rubidium chromium chloride (RbCrCl₃) (P1̄, #2) was studied in HSE06, where its calculated electronic band gap equals 3.32 eV.
Within r2SCAN, sodium lithium titanium nitride (NaLiTiN₂) (C2/m, #12) is found to have a CBM effective mass of 1.50 m_e.